As8 Co13 Mn8 (space group #119)
functional: r2SCAN meta-GGA
compression modulus: 179 GPa

Ca7 Cl4 Cu6 O12 Y1 (space group #38)
functional: r2SCAN+rVV10
maximum local magnetic moment: 0.39 Bohr magnetons
saturation magnetization: 0.00 T
abs((N_↑ − N_↓)/(N_↑ + N_↓)) at E$_{F}$: 0.00 %

In2SiO5 (space group C2/c)
functional: HSE06 hybrid DFT
calculated lowest direct bandgap: 3.49 eV

Hg (10$\bar{1}$1) (space group #166)
functional: r2SCAN meta-GGA
specific surface energy: 0.23 J/m^2

KInH4 (space group Pnma)
functional: r2SCAN meta-GGA
clamped-ion permittivity ε$_{∞}$ computed with the r2SCAN functional: 2.86

Cl1 Cu1 S4 Zn4 (space group #198)
functional: r2SCAN meta-GGA
net spin moment: 0.00 μ_B/atom

Au2 Cu3 Y1 (10$\bar{1}$4) (space group #160)
functional: r2SCAN meta-GGA
specific surface energy: 1.45 J/m^2

Al1 Nd2 Rh2 (space group #43)
functional: r2SCAN meta-GGA
ρ: 7.99 g/cc
signed distance to the hull of all other phases (positive above): 17 meV atom⁻¹
total DOS at the Fermi energy: 0.57 per eV per atom

ordered CdTe$_{0.75}$Se$_{0.25}$ (120) (space group #31)
functional: r2SCAN meta-GGA
specific surface energy: 0.25 J/m^2

Bi25 Li2 Mg24 Na26 Rh1 (space group #75)
functional: r2SCAN+rVV10
compression modulus: 27 GPa

Ni12Pd4B (space group Im-3m)
functional: r2SCAN meta-GGA
ΔE$_{f}$: 0.01 eV atom⁻¹

ordered Ta$_{0.5}$Nb$_{0.5}$N (space group #187)
functional: r2SCAN meta-GGA
average volume per atom: 10.6 A^3/atom

Nd2CoNiSi2 (space group P-4m2)
functional: r2SCAN+rVV10
ρ: 6.77 g/cc
signed distance to the hull of all other phases (positive above): -9 meV atom⁻¹
total DOS at the Fermi energy: 0.34 per eV per atom

As2 Ca5 Se6 Sr2 Zn2 (space group #164)
functional: r2SCAN+rVV10
average volume per atom: 25.2 A^3/atom

ordered In$_{0.25}$Al$_{0.75}$N (space group #121)
functional: r2SCAN meta-GGA
ΔE$_{f}$: -1.20 eV atom⁻¹

BaPbIn2Ge8N14 (space group P3)
functional: r2SCAN meta-GGA
average volume per atom: 12.9 A^3/atom

MnMoTeO6 (space group P21212), (001) surface
functional: r2SCAN+U+rVV10
specific surface energy: 0.28 J/m^2

Cu2 O5 Ti2 (space group #2)
functional: r2SCAN meta-GGA
compression modulus: 57 GPa

Ge1 Mg2 Tc3 (space group #194)
functional: GGA-PBEsol
ρ: 7.16 g/cc
total DOS at the Fermi energy: 0.70 per eV per atom

Al1 La2 Pd2 (space group #71)
functional: r2SCAN meta-GGA
ΔE$_{f}$: -0.82 eV atom⁻¹

RbInO2 (space group Pbca), (001) surface
functional: r2SCAN meta-GGA
specific surface energy: 0.82 J/m^2

B5 Ba1 Na1 O9 (space group #14)
functional: GW (G0W0 from r2SCAN)
calculated bandgap: 8.20 eV

Ni12Zn4Ga8C (space group Cmmm), no spin
functional: r2SCAN meta-GGA
average volume per atom: 13.6 A^3/atom

C1 Nb2 Se2 (space group #164)
functional: r2SCAN meta-GGA
compression modulus: 52 GPa

Al3 O7 P1 (space group #160)
functional: r2SCAN meta-GGA
ρ: 3.34 g/cc
atomization energy per atom: 6.14 eV atom⁻¹

Al1 O6 Te1 Tl1 (space group #150)
functional: r2SCAN meta-GGA
average volume per atom: 11.5 A^3/atom

Hf8 Pd1 Sb4 Te8 (space group #166)
functional: r2SCAN meta-GGA
shear elastic modulus: 26 GPa
Young modulus: 68 GPa

C1 O1 Zr2 (space group #15), He interstitial
functional: r2SCAN meta-GGA
change in total cell magnetisation on addition of one helium atom: 0.00 Bohr magnetons

As4 Ga2 Si1 Zn1 (space group #111)
functional: r2SCAN meta-GGA
net spin moment: 0.00 μ_B/atom

GeSi5N8 (space group P-1)
functional: r2SCAN meta-GGA
ΔE$_{f}$: -1.08 eV atom⁻¹

Cu1 N2 O6 (001) (space group #92)
functional: r2SCAN+U+rVV10
specific surface energy: 0.15 J/m^2

Cd1 O6 Sb2 (space group #3)
functional: r2SCAN+rVV10
ΔE$_{f}$: -1.56 eV atom⁻¹